DFT results

diamond-cubic germanium in Fd3̄m, #227, gallium at a substitutional site complexed with nitrogen at a substitutional site (GaGe–NGe), at the measured lattice, charge -1, spin 1/2, about C3v symmetry, nucleus: Ga with 1 N at 2.14 Å and 3 Ge at 2.48 Å, part of the defect, 3.4 Å from the atom with the most spin / r2SCAN on HSE06 geometries (remark: the cell is far too small for this state; sensitive to the k-mesh) / integrated spin magnetization in the atom's Voronoi volume: 0.022 electrons
hafnon (hafnium silicate), boron substitutional on silicon complexed with a nitrogen substitutional on oxygen (BSi–NO), charge +3, spin 1/2, about C1 symmetry, nucleus: Si with 4 O at 1.62 to 1.64 Å, 3.06 Å from the atom with the most spin / r2SCAN on HSE06 geometries / integrated spin magnetization in the atom's Voronoi volume: 0.001 electrons
A-type lanthanum oxide, silicon substitutional on lanthanum complexed with an oxygen interstitial (Si_La–Oᵢ), charge 0, spin 1/2, about C1 symmetry, nucleus: La with 7 O at 2.35 to 2.74 Å, 2.64 Å from the atom with the most spin, mean of 2 alike / r2SCAN on HSE06 geometries (remark: this charge is never the stable one) / integrated spin magnetization in the atom's Voronoi volume: -0.003 electrons
rutile tin dioxide in P4₂/mnm, #136, carbon substitutional on oxygen (CO), charge +3, spin 1/2, about C1 symmetry, nucleus: Sn with 4 O at 1.96 to 2.12 Å and 1 C at 2.18 Å, 2.18 Å from the atom with the most spin / r2SCAN on HSE06 geometries (remark: this charge is never the stable one; a lower, rearranged state exists) / integrated spin magnetization in the atom's Voronoi volume: 0.065 electrons
zinc-blende gallium phosphide in F4̄3m, #216, sulfur substitutional on phosphorus complexed with a sulfur substitutional on phosphorus (SP–SP), charge +1, spin 1/2, about C2v symmetry, nucleus: Ga with 2 P at 2.39 to 2.40 Å and 2 S at 2.53 Å, with the most spin / HSE06 (remark: this charge is never the stable one) / integrated spin magnetization in the atom's Voronoi volume: 0.322 electrons / s-orbital spin population in the atom's PAW sphere: 0.220 electrons / p-projected spin magnetization within the atom's PAW sphere: 0.083 electrons / atomic d spin population ρd (PAW sphere): -0.001 electrons
4H-SiC in P63mc, B on Si's site next to S on C's site, 4H polytype, charge 0, spin 1/2, on the hexagonal site of C and the hexagonal site of Si, about Cs symmetry, nucleus: Si with 4 C at 1.88 to 1.90 Å, 2.83 Å from the atom with the most spin / PBEsol on HSE06 geometries (remark: the cell is far too small for this state; sensitive to the k-mesh) / integrated spin magnetization in the atom's Voronoi volume: 0.039 electrons
α-quartz silica, hafnium substitutional on silicon complexed with a phosphorus substitutional on silicon (HfSi–PSi), charge 0, spin 1/2, about C1 symmetry, nucleus: Si with 4 O at 1.60 to 1.63 Å, 3.14 Å from the atom with the most spin / r2SCAN on HSE06 geometries (remark: this charge is never the stable one) / integrated spin magnetization in the atom's Voronoi volume: 0.009 electrons
monoclinic hafnium oxide, fluorine substitutional on oxygen complexed with a scandium substitutional on hafnium (FO–ScHf), charge +1, spin 1/2, on the O site with 3 Hf at a mean 2.08 Å, about C1 symmetry, nucleus: F with 2 Hf at 2.15 to 2.27 Å and 1 Sc at 2.19 Å, part of the defect, 2.78 Å from the atom with the most spin / PBEsol on HSE06 geometries / integrated spin magnetization in the atom's Voronoi volume: 0.006 electrons
zinc-blende SiGe in F-43m, Re on Si's site, an ordered alloy, charge 0, spin 1/2, about D2d symmetry, nucleus: Ge with 4 Si at 2.40 Å, 6.05 Å from the atom with the most spin, mean of 4 alike / HSE06 / integrated spin magnetization in the atom's Voronoi volume: -0.003 electrons / p-projected spin magnetization within the atom's PAW sphere: -0.002 electrons
zincite (zinc oxide), copper substitutional on zinc complexed with a gallium substitutional on zinc (CuZn–GaZn), charge +1, spin 1/2, about C1 symmetry, nucleus: Cu with 4 O at 1.91 to 2.20 Å, part of the defect and with the most spin / r2SCAN on HSE06 geometries / integrated spin magnetization in the atom's Voronoi volume: 0.681 electrons
ordered Hf₀.₅Zr₀.₅O₂ in Pc, #7, strontium substitutional on hafnium complexed with a tungsten substitutional on hafnium (SrHf–WHf), polar orthorhombic phase, Hf and Zr in alternate (001) planes, charge -2, spin 1, about C1 symmetry, nucleus: W with 7 O at 2.00 to 2.20 Å, part of the defect and with the most spin / r2SCAN on HSE06 geometries / integrated spin magnetization in the atom's Voronoi volume: 1.457 electrons
silicon-I, copper in an interstitial position (Cuᵢ), charge 0, spin 1/2, about Td symmetry, nucleus: Si with 4 Si at 2.36 to 2.39 Å and 1 Cu at 2.71 Å, 2.71 Å from the atom with the most spin, mean of 6 alike / DD-PBE0 on HSE06 geometries (remark: probably depends on the cell's size) / integrated spin magnetization in the atom's Voronoi volume: 0.011 electrons